Simulation summary

DFT-PBEsol gives Mn2N (P63/mmc) (at 6 GPa) (remark: without LO-TO splitting) a highest zone-center phonon frequency of 628 cm-1.
DFT (LDA) gives P4SiSnZn2 (I-4) a volume of 19.9 Å³/atom.
SevenNet-l3i5+D3(BJ) (machine-learned potential) gives AsIn6NP4 (R3) (-2% (0001) biaxial strain) a lowest optical phonon at the zone centre (negative if imaginary) of 54.56 cm⁻¹.
DFT (r2SCAN) gives Mg2Si (Fm-3m) (+1% (110) biaxial strain) an energy relative to the unstrained cell of 1.834 meV/atom and a mean in-plane stress, positive in tension of 1.369 GPa.